At the PBEsol level, aluminum tantalate (AlTaO4) (No. 119) shows a mass per unit volume of 6.556 g/cm3, an average nearest-neighbor distance of 1.935 Å, an a of 3.810 Å, a lattice constant c of 9.491 Å and an Al-site bond length averaged over the 4 nearest neighbours of 1.932 Å. When AlTaO4 (alumotantite, Pbcn) is measured, the density is 7.47 g/cm³.